Computed values

Si: the Si(001) surface with 6 O added, structure 84bd3a by PBEsol => energy relative to the initial configuration -7.24 eV